| crystal | symmetry | functional | σ_abs/V for a small spherical nanoparticle in water at λ = 400–700 nm [μm²/μm³] | σ_abs/V for a small spherical nanoparticle in water at λ = 700–1350 nm [μm²/μm³] |
|---|---|---|---|---|
| TiMo intermetallic | Pmmn | r2SCAN | 11 | 3.7 |
| ZnIn2Ga6 intermetallic | P2/m | r2SCAN | 4.3 | 1.2 |
| Rh5CuIn6 intermetallic | P2/m | r2SCAN | 21 | 7.3 |
| La2Rh4GaSn3 intermetallic | P-4m2 | r2SCAN | 21 | 7.4 |
| platinum indium arsenide (Pt8In2As) | P4/mmm | r2SCAN | 12 | 2.5 |
| Ti5VRu6 intermetallic | Immm | r2SCAN | 6.3 | 2.8 |
| NbMnRhGa intermetallic | F-43m | r2SCAN | 10 | 4.2 |
| strontium nickel boride (Sr2Ni6B) | Fm-3m | r2SCAN | 15 | 7.3 |
| TiRh6Al5 | Cmmm | r2SCAN | 11 | 6.8 |
| As2Sb3TeY6 | C2/m | r2SCAN+rVV10 | 11 | 3.7 |
| calcium tin germanide (CaSnGe) | Cmcm | r2SCAN | 21 | 5.3 |
| vanadium ruthenium germanide (V2Ru5Ge) | Pbam | r2SCAN | 6.2 | 1.9 |
| PScSeZr | R3m | r2SCAN | 18 | 7.7 |
| Ca5LaMg6 intermetallic | Immm | r2SCAN | 32 | 7.4 |
| hafnium cobalt telluride (Hf3CoTe) | P2_1/m | r2SCAN | 13 | 4.9 |
| HfPt9Ga2 intermetallic | P4/mmm | r2SCAN | 8.3 | 3.3 |
| Mg4In4Ga intermetallic | I4/mmm | r2SCAN | 4.3 | 1.1 |
| HfNbMoIr intermetallic | F-43m | r2SCAN | 7.1 | 3.0 |
| gadolinium osmium aluminum boride (GdOs2Al2B) | P4/mmm | r2SCAN | 16 | 7.7 |
| Fe5Al2 intermetallic | R-3m | r2SCAN | 18 | 6.4 |
| BaAu6Ga intermetallic | R-3m | r2SCAN | 21 | 5.0 |
| CaLa2YSe4 | P2/m | r2SCAN+rVV10 | 23 | 28 |
| La3Sn4Bi | I4/mcm | r2SCAN | 13 | 4.9 |
| ordered Mg0.2Zn0.8Cu | P4/mmm | r2SCAN | 24 | 0.61 |